Hf2SSe3 (Pm), sheet, 1 layer by r2SCAN+D3(BJ) -> average nearest-neighbor distance 2.600 Å, vertical height h between the lowest and highest atoms 3.150 Å, cell length a 3.722 Å, unit-cell edge length b 6.437 Å
trigonal W2C (#162), S(C) (site 1 of 2), 1 in 9 by vdW-DF-C09 -> near-Fermi-level density of states (DOS, window half-width ≈ 0.4 eV) 0.465 states/eV per atom
Heusler MnNi2Sb (#225), (110) face, 4.2 Å film by DFT (PBEsol) -> surface energy σ 1.24 J/m²
La2NiZnSb4 (P-4m2), neutral Zn vacancy, 32-atom cell, from the pure elements by r2SCAN meta-GGA (remark: doubtful: it includes the strain energy of another functional's geometry) -> E_form 0.03 eV
ScAg, (110) film, about 10 Å thick, with Zn for the outermost Sc by DFT (PBEsol) -> average nearest-neighbor distance 2.765 Å, vertical height h between the lowest and highest atoms 7.044 Å, shortest interatomic distance between a substituted site and the remainder of the film 2.735 Å
trigonal Cd3SSe2 (#164), V(S)×, 24-atom cell by PBE+D3(BJ) -> near-Fermi-level density of states (DOS, window half-width ≈ 0.4 eV) 0.143 states/eV per atom
orthorhombic Ba3Al2Si2 (#71), (010) face, 10.2 Å film by r2SCAN meta-GGA (remark: doubtful: it includes the strain energy of another functional's geometry) -> surface energy σ 0.76 J/m²
rutile SnO2 by HSE06@PBE -> calculated electronic band gap 2.39 eV; vs experiment: band gap = 3.5 eV (approximate)
trigonal Ta2W2MoN5 (#156) by DFT (PBEsol) -> near-Fermi-level density of states (DOS, window half-width ≈ 0.4 eV) 0.409 states/eV per atom
trigonal ordered In0.5Ga0.5Sb (#156), Pb(In), 1 in 9 by r2SCAN meta-GGA (remark: doubtful) -> substitution energy E_sub 0.96 eV
HfZr3O8 (Pmm2), neutral Cu interstitial, 24-atom cell, from the pure elements by MACE-MPA-0 (machine-learned potential) -> E_form 4.39 eV
cubic Ti3Pt (#223), H(i)×, 32-atom cell by DFT (PBE) -> maximum host-atom displacement 0.058 Å